First-principles data

Q: What does ωB97M-V/SMD//B3LYP-D4 with no outer waters give for the WOF5(OH)³⁻ ion in water solution (pentagonal bipyramidal, doublet)?
A: The intrinsic atomic orbital partial charge on tungsten is 2.06 e, the mean IAO partial charge on the F ligands is -0.69 e, the IAO-derived charge on the oxo (=O) ligand is -1.04 e, the IAO partial charge of the OH ligand is -0.56 e, the highest IAO charge on any H atom is 0.371 e and the spin population ρs(W) is 0.82.

Task: estimate the ωB97M-V/SMD//B3LYP-D4 with no outer waters result for [WF4(OH)2]²⁻(aq) (triplet state, octahedral geometry).
Answer: intrinsic atomic orbital partial charge on tungsten 1.84 e, mean IAO partial charge on the F ligands -0.69 e, mean IAO partial charge on the OH ligands -0.53 e, highest IAO charge on any H atom 0.380 e and spin population ρs(W) 1.81